the gas-phase ion-pair formation e⁻ + InH(OMe) → InH⁺ + OCH3⁻ + e⁻
functional: ωB97M-V//ωB97X-D3(BJ)
remark: not checked against measurements
thermochemical threshold Eth(0 K): 8.32 eV

the gas-phase dissociative electron attachment e⁻ + PH2(SH) → PH2⁻ + SH
functional: PBE0-D3(BJ)//ωB97X-D3(BJ)
remark: not checked against measurements
thermochemical threshold Eth(0 K): 1.66 eV

gas-phase dissociative ionization e⁻ + AlMe3(PMe3) → AlMe2(PMe3) + CH3⁺ + 2 e⁻
functional: B2GP-PLYP-D3(BJ)//ωB97X-D3(BJ)
remark: not checked against measurements
thermochemical threshold Eth(0 K): 13.28 eV

gas-phase dissociative ionization e⁻ + Zr(CF3)(OMe)3 → Zr(CF3)(OMe)2 + OCH3⁺ (rearranged) + 2 e⁻
functional: PBE0-D3(BJ)//ωB97X-D3(BJ)
remark: not checked against measurements
thermochemical threshold Eth(0 K): 12.15 eV

SnH2Cl⁻ + Cl dissociation channel of electron attachment to an isolated SnH2Cl2 molecule
functional: B2GP-PLYP-D3(BJ)//ωB97X-D3(BJ)
remark: not checked against measurements
thermochemical threshold Eth(0 K): 1.32 eV

dissociation of an isolated BH(OH2) molecule into B(OH2) and H⁻ upon capture of a free electron
functional: ωB97M-V//ωB97X-D3(BJ)
remark: not checked against measurements; a structure keeps a stray imaginary mode; the neutral has a lower form
thermochemical threshold Eth(0 K): 2.89 eV

SnF2Cl⁺ formation from gas-phase SnF3Cl (e⁻ + SnF3Cl → SnF2Cl⁺ + F + 2e⁻)
functional: B2GP-PLYP-D3(BJ)//ωB97X-D3(BJ)
remark: not checked against measurements
thermochemical threshold Eth(0 K): 14.07 eV

the gas-phase dissociative electron attachment e⁻ + GeMe(NH2) → Ge(NH2)⁻ + CH3
functional: CCSD(T)//ωB97X-D3(BJ)
remark: not checked against measurements
thermochemical threshold Eth(0 K): 2.51 eV

the gas-phase dissociative electron attachment e⁻ + Ta(NtBu)H2 → Ta(NtBu)H⁻ + H
functional: PBE0-D3(BJ)//ωB97X-D3(BJ)
remark: not checked against measurements
thermochemical threshold Eth(0 K): 2.26 eV

gas-phase dissociative ionization e⁻ + 4-FC6H4NH2 → C6H4F (SMILES Fc1cc[c]cc1) + NH2⁺ + 2 e⁻, parent molecule: 4-fluoroaniline
functional: ωB97M-V//ωB97X-D3(BJ)
thermochemical threshold Eth(0 K): 15.58 eV

the gas-phase dissociative electron attachment e⁻ + RuEt → Ru⁻ + C2H5
functional: r2SCAN-D4//ωB97X-D3(BJ)
remark: not checked against measurements; a species has a lower, rearranged form; an atom's spin-orbit lowering may be too small
thermochemical threshold Eth(0 K): 1.25 eV

gas-phase dissociative ionization e⁻ + Ta(NtBu)(OH) → Ta(OH) + NtBu⁺ (rearranged) + 2 e⁻
functional: r2SCAN-D4//ωB97X-D3(BJ)
remark: not checked against measurements
thermochemical threshold Eth(0 K): 12.13 eV

the gas-phase dissociative ionization e⁻ + Ni(OH) → Ni⁺ + OH + 2 e⁻
functional: PBE0-D3(BJ)//ωB97X-D3(BJ)
remark: not checked against measurements; the double hybrid and the other functionals disagree
thermochemical threshold Eth(0 K): 11.06 eV

non-resonant production of the Os⁺/I⁻ ion pair by electron impact on gaseous OsI
functional: CCSD(T)//ωB97X-D3(BJ)
remark: not checked against measurements; includes a large, rough spin-orbit shift
thermochemical threshold Eth(0 K): 7.61 eV

gas-phase dissociative ionization e⁻ + ZnH(OtBu) → ZnH⁺ + OtBu + 2 e⁻
functional: PBE0-D3(BJ)//ωB97X-D3(BJ)
remark: not checked against measurements
thermochemical threshold Eth(0 K): 11.55 eV

gas-phase dipolar dissociation e⁻ + Ge(OH) → Ge⁺ + OH⁻ + e⁻
functional: PBE0-D3(BJ)//ωB97X-D3(BJ)
remark: not checked against measurements
thermochemical threshold Eth(0 K): 10.39 eV

the gas-phase dissociative electron attachment e⁻ + Mo(O)Me → MoMe + O⁻
functional: CCSD(T)//ωB97X-D3(BJ)
remark: not checked against measurements; some of this molecule's thresholds have a large triples correction
thermochemical threshold Eth(0 K): 4.77 eV

the gas-phase dissociative electron attachment e⁻ + WO(OH) → WO⁻ + OH
functional: CCSD(T)//ωB97X-D3(BJ)
remark: not checked against measurements
thermochemical threshold Eth(0 K): 3.80 eV

gas-phase dissociative electron attachment e⁻ + SbH2(SiMe3) → SbH(SiMe3)⁻ + H
functional: r2SCAN-D4//ωB97X-D3(BJ)
remark: not checked against measurements
thermochemical threshold Eth(0 K): 1.22 eV

appearance of H⁺ from gaseous OCH2CF3 under electron impact (co-products: CF3CHO + 2 e⁻), parent molecule: 2,2,2-trifluoroethoxyl radical
functional: ωB97M-V//ωB97X-D3(BJ)
remark: not checked against measurements
thermochemical threshold Eth(0 K): 14.51 eV

electron-attachment-induced CO loss from gas-phase Ru(CO)3(OH2) giving Ru(CO)2(OH2)⁻
functional: ωB97M-V//ωB97X-D3(BJ)
remark: not checked against measurements
thermochemical threshold Eth(0 K): 0.80 eV

dissociation of an isolated YH3 molecule into YH2 and H⁻ upon capture of a free electron
functional: PBE0-D3(BJ)//ωB97X-D3(BJ)
remark: not checked against measurements
thermochemical threshold Eth(0 K): 2.31 eV

gas-phase dissociative electron attachment e⁻ + HfH(NMe2)3 → Hf(NMe2)3 + H⁻
functional: ωB97M-V//ωB97X-D3(BJ)
remark: not checked against measurements
thermochemical threshold Eth(0 K): 2.87 eV

the gas-phase dissociative ionization e⁻ + Ga(OSiH3) → Ga + SiH3O⁺ (rearranged) + 2 e⁻
functional: B2GP-PLYP-D3(BJ)//ωB97X-D3(BJ)
remark: not checked against measurements
thermochemical threshold Eth(0 K): 11.26 eV

gas-phase ion-pair formation e⁻ + AlBr3(py) → AlBr3⁻ + pyridine⁺ + e⁻, py: pyridine
functional: r2SCAN-D4//ωB97X-D3(BJ)
remark: not checked against measurements
thermochemical threshold Eth(0 K): 8.88 eV

gas-phase dissociative ionization e⁻ + W(NMe2) → W⁺ + NMe2 + 2 e⁻
functional: ωB97M-V//ωB97X-D3(BJ)
remark: not checked against measurements
thermochemical threshold Eth(0 K): 11.17 eV

the gas-phase dissociative electron attachment e⁻ + TaCl2Br → TaCl2 + Br⁻
functional: CCSD(T)//ωB97X-D3(BJ)
remark: not checked against measurements; a ground state's spin is unsure
thermochemical threshold Eth(0 K): 0.72 eV

gas-phase dissociative ionization e⁻ + SnMe(NH2)3 → SnMe(NH2)2 + NH2⁺ + 2 e⁻
functional: B2GP-PLYP-D3(BJ)//ωB97X-D3(BJ)
remark: not checked against measurements
thermochemical threshold Eth(0 K): 14.21 eV

gas-phase ion-pair formation e⁻ + Hf(tBu)(OMe)3 → Hf(tBu)(OMe)2⁺ + OCH3⁻ + e⁻
functional: r2SCAN-D4//ωB97X-D3(BJ)
remark: not checked against measurements
thermochemical threshold Eth(0 K): 9.19 eV

Ir(SiH3)(CO)2⁻ + CO⁺ ion-pair channel of gas-phase Ir(SiH3)(CO)3 under electron impact
functional: PBE0-D3(BJ)//ωB97X-D3(BJ)
remark: not checked against measurements
thermochemical threshold Eth(0 K): 13.93 eV

the gas-phase dissociative electron attachment e⁻ + CH2CHO → CHCHO + H⁻, parent molecule: vinoxy radical
functional: PBE0-D3(BJ)//ωB97X-D3(BJ)
remark: not checked against measurements; a species has a lower, rearranged form
thermochemical threshold Eth(0 K): 4.00 eV

the gas-phase dissociative ionization e⁻ + TiF → Ti⁺ + F + 2 e⁻
functional: r2SCAN-D4//ωB97X-D3(BJ)
remark: not checked against measurements
thermochemical threshold Eth(0 K): 12.68 eV